Simulation summary

According to HISS, WSi₅C₅N (space group P1, no. 1) (distant pair) (remark: doubtful: it includes the strain energy of another functional's geometry) has a defect pairing energy (negative when pairing is favourable) of -0.039 eV.